Calculated properties

formula & system & theory & remark & fraction of the added charge held by layer 1 from the bottom with the stack doped to 0.3×10¹³ holes per cm² & fraction of the added charge held by layer 2 from the bottom with the stack doped to 0.3×10¹³ holes per cm² & fraction of the added charge held by layer 3 from the bottom with the stack doped to 0.3×10¹³ holes per cm² & layer-resolved carrier fraction (layer 1 from the bottom, ne = 0.3×10¹³ cm⁻²) & layer-resolved carrier fraction (layer 2 from the bottom, ne = 0.3×10¹³ cm⁻²) & layer-resolved carrier fraction (layer 3 from the bottom, ne = 0.3×10¹³ cm⁻²) \\
\hline
AbA/CaC/AbA-stacked 3-layer WSe2 & bottom-up stacking notation, uppercase anions, clamped-ion calculation with symmetric dual-gate doping and 300 K carriers & LDA & not checked against measurements & 0.22 & 0.56 & 0.22 & 0.23 & 0.53 & 0.23 \\